Simulation summary

Task: estimate the PBEsol+D3 result for zinc-blende ZnO.
Answer: calculated smallest direct gap 0.817 eV
In experiments on it, the band gap is 3.27 eV (zinc blende).

Q: What does rVV10 give for 1T-Sc2CCl2?
A: The calculated smallest direct gap is 1.127 eV.

Task: estimate the optPBE-vdW result for HgWF6 (R-3m).
Answer: calculated smallest direct gap 1.211 eV

Task: estimate the r²SCAN+D3(BJ)-ATM result for C10H18Br2N4S2Sn (P-1).
Answer: calculated smallest direct gap 3.780 eV

Task: estimate the HSE06 result for Hf2La2O5Se2 (I4/mmm).
Answer: calculated smallest direct gap 2.818 eV

Task: estimate the evGW@r²SCAN result for the yttrium carbide Y4C3 (I-43d) (at 1.5 GPa).
Answer: calculated smallest direct gap 0.870 eV

Task: estimate the DD-r²SCANH result for Al5As4Sb (I-4).
Answer: calculated smallest direct gap 2.532 eV

Q: What does MS-B86bl give for BaHSeI (P63mc)?
A: The calculated smallest direct gap is 4.139 eV.